formula; system; method; remark; 0 K thermochemical threshold energy [eV]
gas-phase dissociative electron attachment e⁻ + Ge(NH2)(dmamp) → Ge(NH2)⁻ + dmamp; dmamp: 1-dimethylamino-2-methyl-2-propoxo; B2GP-PLYP-D3(BJ)//ωB97X-D3(BJ); not checked against measurements; 4.17
gas-phase dissociative ionization e⁻ + Zr(OMe)4(SMe2) → Zr(OMe)3(SMe2)⁺ + OCH3 + 2 e⁻; -; r2SCAN-D4//ωB97X-D3(BJ); not checked against measurements; 8.94
gas-phase dissociative electron attachment e⁻ + SiCpMe3 → SiCpMe2 + CH3⁻; -; CCSD(T)//ωB97X-D3(BJ); not checked against measurements; 3.87
gas-phase dissociative electron attachment e⁻ + Ta(NtBu)(NH2) → Ta(NH2)⁻ + NtBu; -; CCSD(T)//ωB97X-D3(BJ); "not checked against measurements; spin-contaminated"; 5.82
process e⁻ + MoF5(hmds)(g) → MoF5(g) + hmds⁺(g, rearranged) + 2 e⁻; hmds: bis(trimethylsilyl)amido; PBE0-D3(BJ)//ωB97X-D3(BJ); not checked against measurements; 7.98
the gas-phase dissociative ionization e⁻ + Mo(vtms)(CO)5 → Mo(vtms)(CO)4⁺ + CO + 2 e⁻; vtms: vinyltrimethylsilane; ωB97M-V//ωB97X-D3(BJ); "not checked against measurements; far from the other functionals; a structure keeps a stray imaginary mode"; 8.24
gas-phase ion-pair formation e⁻ + PCl2(hmds) → PCl(hmds)⁺ + Cl⁻ + e⁻; hmds: bis(trimethylsilyl)amido; PBE0-D3(BJ)//ωB97X-D3(BJ); not checked against measurements; 6.29
gas-phase dissociative electron attachment e⁻ + GaCl3(OMe2) → GaCl2(OMe2) + Cl⁻; -; CCSD(T)//ωB97X-D3(BJ); not checked against measurements; 0.97
gas-phase dissociative electron attachment e⁻ + Pt(OH)(acac) → Pt(acac) + OH⁻; acac: acetylacetonato; PBE0-D3(BJ)//ωB97X-D3(BJ); not checked against measurements; 2.00
the gas-phase dissociative ionization e⁻ + Fe(CO)3(NH3) → Fe(CO)2(NH3)⁺ + CO + 2 e⁻; -; CCSD(T)//ωB97X-D3(BJ); "not checked against measurements; a large triples correction; spin-contaminated"; 7.77
gas-phase dissociative electron attachment e⁻ + MoCl5(OSiMe3) → MoCl5⁻ + OSiMe3; -; ωB97M-V//ωB97X-D3(BJ); "not checked against measurements; far from the other functionals"; -2.09
gas-phase dissociative electron attachment e⁻ + Ni(dmae)2 → Ni(dmae) + dmae⁻; dmae: 2-dimethylaminoethoxo; ωB97M-V//ωB97X-D3(BJ); not checked against measurements; 2.72
gas-phase dissociative ionization e⁻ + Te(tBu)Cl → Te(tBu)⁺ + Cl + 2 e⁻; -; r2SCAN-D4//ωB97X-D3(BJ); not checked against measurements; 10.62
gas-phase dissociative electron attachment e⁻ + MnCp(OH) → Mn(OH)⁻ + Cp; -; CCSD(T)//ωB97X-D3(BJ); not checked against measurements; 2.39
gas-phase dissociative electron attachment e⁻ + Ti(vinyl)(NMe2)3 → Ti(NMe2)3⁻ + C2H3; -; B2GP-PLYP-D3(BJ)//ωB97X-D3(BJ); "not checked against measurements; a ground state's spin is unsure"; 3.43
EI fragmentation TaF5(PH3) + e⁻ → [PH3]⁺ + TaF5 + 2e⁻ (gas phase); -; CCSD(T)//ωB97X-D3(BJ); not checked against measurements; 10.40